hexagonal VTa₂N₃ [P6̄, hexagonal], +1.6% uniaxial strain along [1-100]
functional: GGA-PBEsol
calculated bandgap: 0.00 eV

orthorhombic Zn₃CdS₂Se₂ [Cmm2, orthorhombic]
functional: HSE
calculated bandgap: 2.26 eV

calcite-type FeCO₃, +2% biaxial strain in the (11-20) plane
functional: DFT-LDA
calculated bandgap: 0.00 eV

cubic NbTaNa₂O₆ [Fm3̄m, cubic], +2% uniaxial strain along [110], other dimensions held
functional: r²SCAN
calculated bandgap: 2.29 eV